Sc6CdGaC2 (Fm-3m) by r2SCAN with the coupling to phonons => γ (r2SCAN) 24.07 mJ/(mol K²)
Ti4GeN3 (P63/mmc) by r2SCAN with the coupling to phonons => γ (r2SCAN) 12.43 mJ/(mol K²)